Calculated properties

NiMoF6 [R-3, #148], neutral hydrogen in an interstitial position (H_i), 32-atom supercell, referenced to the pure elements by DFT-PBEsol => formation energy 0.56 eV
MgIr3 [I4/mmm, #139], neutral hydrogen in an interstitial position (H_i), calculated in a cell of 32 atoms by rMS-RPBEl => density of states within about 0.4 eV of the Fermi level 0.638 states/eV per atom
NaSrAs [F-43m, #216], (1 1 0) surface plane, 10.1 Å thick film by DFT-PBEsol => ionization energy 3.59 eV
MgCu4Bi [F-43m], Mn substituting for Cu, 1 in 16 by r2SCAN+rVV10 => spin polarisation near the Fermi level -3.54 %, net spin moment of the cell 4.282 μB, largest spin moment on one atom 4.020 μB
MgH4O2Br2 [C2/m, #12], neutral argon in an interstitial position (Ar_i), 27-atom supercell, referenced to the pure elements by AM05 (remark: doubtful: it includes the strain energy of another functional's geometry) => formation energy 1.06 eV
TiGeO4 [I-4m2, #119], (1 0 0) surface plane, 5.6 Å thick film by DFT (LDA) => theoretical band gap 2.17 eV
CsK2CoO2 [I4/mmm] by DFT-r2SCAN => lattice constant a 5.263 Å, lattice constant c 9.734 Å
Cs2AgVS4 [Fddd, #70], (0 1 0) surface plane, 13.9 Å thick film by HISS => theoretical smallest direct gap 2.487 eV
SrRh2Sn2 [P4/nmm, #129], neutral strontium vacancy (V_Sr), 30-atom supercell, referenced to the pure elements by SOGGA (remark: doubtful: it includes the strain energy of another functional's geometry) => formation energy 3.76 eV
YRhBC [P4/nmm] by optB86b-vdW => density of states within about 0.4 eV of the Fermi level 0.460 states/eV per atom
AuAlS2 [C2/c], (001) surface, 8.8 Å film by DFT-PBEsol => ionization energy 5.68 eV
In6Al7 [R-3m, #166], (10-11) surface plane, 9.5 Å thick film by DFT-HSE06 => density of states within about 0.2 eV of the Fermi level 0.366 states/eV per atom
BaCaSb [P4/nmm, #129], (1 0 0) surface plane, 7.4 Å thick film by vdW-DF3-opt1 => density of states within about 0.2 eV of the Fermi level 1.196 states/eV per atom
Ca2AuZn4Si3 [P-4m2, #115], calcium-site hafnium (Hf_Ca), 1/8 substitution by r2SCAN+SOC => density of states within about 0.4 eV of the Fermi level 0.235 states/eV per atom
Sr3In4Ge2 [C2/m, #12], (0 1 0) surface plane, 4.6 Å thick film by DFT-HSE06 => theoretical band gap 0.00 eV
RbK7H2Cl2Br4 [Cm, #8] by DFT-HSE06 => density 2.334 g/cm³, mean distance to the nearest neighbour 3.130 Å, lattice constant a 15.72 Å, lattice constant b 9.128 Å, lattice constant c 9.141 Å, β of the conventional cell 125.3 °
ZrTiN2 [I41/amd], neutral N vacancy, 32-atom cell by HSE03 => density of states within about 0.4 eV of the Fermi level 0.360 states/eV per atom
Cd3Hg3Zn2Se8 [Cmm2, #35], neutral mercury vacancy (V_Hg) (site 1 of 2), calculated in a cell of 32 atoms by DFT (LDA) => theoretical gap between filled and empty levels 0.000 eV
hexagonal titanium diboride by LDA (VWN) => density of states within about 0.4 eV of the Fermi level 0.144 states/eV per atom
stibnite (diantimony trisulfide), two-dimensional crystal, number of layers: 2 by r2SCAN+D3(BJ) => ionization energy 5.61 eV
TiVO4 [Pmc21, #26], (1 1 0) surface plane, 10.4 Å thick film by DFT-PBEsol => theoretical band gap 0.00 eV
RbI3 [Pnma] by PET-OMat-S (machine-learned potential) => volume 49.0 Å³ per atom
Ta7In [Cmmm, #65] by DFT-r2SCAN => lattice constant a 6.623 Å, lattice constant b 13.12 Å, lattice constant c 3.392 Å
Ca2Ni3ZnSi4 [C222, #21], nickel-site iron (Fe_Ni) (4-fold site), 1/9 substitution by DFT-r2SCAN => density of states within about 0.4 eV of the Fermi level 0.437 states/eV per atom, spin polarisation near the Fermi level -5.09 %, largest spin moment on one atom 2.614 μB
Al2B3As3Sb2 [C2, #5], aluminum-site tin (Sn_Al) (site 2 of 2), 1/10 substitution by HSE12 => density of states within about 0.4 eV of the Fermi level 0.170 states/eV per atom
RbO4Br [Pnma, #62] by DFT-PBEsol => lowest optical phonon at the zone centre (negative if imaginary) 25.92 cm⁻¹
Ni3Si4 [C2/m], (010) surface, 9.0 Å film by DFT (LDA) => density of states within about 0.2 eV of the Fermi level 0.434 states/eV per atom
AlGa3S4I4 [Cm, #8] by LAK (remark: doubtful: it includes the strain energy of another functional's geometry) => energy of mixing from GaSI and AlSI in the Pmn21 structure 0.233 meV/atom
GeSi7 [R3m, #160], neutral germanium vacancy (V_Ge) (site 1 of 2), 48-site supercell, μ_Ge at the Ge-rich limit by MS-PBEl (remark: doubtful: it includes the strain energy of another functional's geometry) => formation energy 3.75 eV
ZrPdSi [Pnma, #62], silicon-site gallium (Ga_Si), 1/8 substitution by DFT-PBEsol => substitution energy 0.96 eV
FeSi-type TcSi, neutral technetium vacancy (V_Tc), 32-site supercell, μ_Tc at the Tc-rich limit by DFT-r2SCAN => formation energy 2.13 eV
Pt2AuCu9 [P4/mmm, #123], neutral copper vacancy (V_Cu) (site 2 of 4), calculated in a cell of 48 atoms by DFT-r2SCAN => density of states within about 0.4 eV of the Fermi level 0.338 states/eV per atom